Calculated properties

[DD-PBE0 on HSE06 geometries] α-quartz SiO2 (P3221), C on O's site next to Zr on Si's site, charge +1, spin 1/2, about C1 symmetry, nucleus: Zr with 5 O at 1.89 to 2.58 Å and 1 C at 2.13 Å, part of the defect, 2.13 Å from the atom with the most spin (remark: a lower, rearranged state exists; the isotropic part is numerically unsure by about 3 MHz; the isotropic part lacks core polarization): ⁹¹Zr Fermi contact term A_iso = 27.1 MHz
[DD-r2SCAN] monoclinic hafnium oxide (P21/c), W substitutional on Hf complexed with an O-site vacancy, 3-fold Hf-coordinated O site, mean distance 2.08 Å, total magnetic moment 2 μB for q = -2 and 1 μB for q = -3 (remark: the spin is unsure; such values missed their lab check): vertical emission energy for radiative electron capture at charge state -2 = 0.20 eV, vertical photoionization energy for electron emission from charge state -3 = 1.82 eV